## LaLuAl2O6 (space group I-42m, #121), at 6 GPa
PET-OMat-S (machine-learned potential) results
average volume per atom: 10.3 A^3/atom

## Ta3Nb5 (space group Pmmm), on the lattice of Ta3Mo5
LDA results
D(E) averaged from about 0.2 eV below to about 0.2 eV above E_F: 1.328 states/eV per atom